With HISS, we obtain for an O vacancy with added H and F near the interface of amorphous Al2O3 on amorphous InGaZnO4 (2.0 Å into the amorphous Al2O3 from interface 1) (remark: one site in one model; a lower structure may be missing; not checked against measurements) a binding energy (positive if bound) relative to a free H atom and a free F atom (charge +2 before and after) of 8.18 eV, a binding energy (positive if bound) relative to a free H atom and a free F atom (Fermi level at the VBM of amorphous InGaZnO4) of 8.18 eV, a binding energy (positive if bound) relative to a free H atom and a free F atom (Fermi level at mid-gap of amorphous InGaZnO4) of 8.18 eV and a binding energy (positive if bound) relative to a free H atom and a free F atom (Fermi level at the CBM of amorphous InGaZnO4) of 8.18 eV. Calculations on an O vacancy with added H and F near the interface of amorphous SiO2 on amorphous InGaZnO4 (model 2) (6.6 Å into the amorphous InGaZnO4 from interface 1) with HSE (remark: one site in one model; a nearby site is lower; a lower state of another sort isn't counted; a lower structure may be missing; not checked against measurements) yield a binding energy (positive if bound) relative to a free H atom and a free F atom (charge +2 before and after) of 8.77 eV, a binding energy (positive if bound) relative to a free H atom and a free F atom (Fermi level at the VBM of amorphous InGaZnO4) of 8.77 eV and a binding energy (positive if bound) relative to a free H atom and a free F atom (Fermi level at mid-gap of amorphous InGaZnO4) of 8.77 eV.